We ran r²SCAN on cubic Ca6Cu22In (Fm-3m, cubic) and found that its magnetic moment is 0.00 μB/atom.

When triclinic CuIn2Al2F15 (P-1, triclinic) is calculated with r²SCAN+rVV10, the density ρ is 4.50 g/cm^3, the E_hull (compound itself excluded from the hull) is 10 meV per atom and the E_coh per atom is 4.54 eV per atom.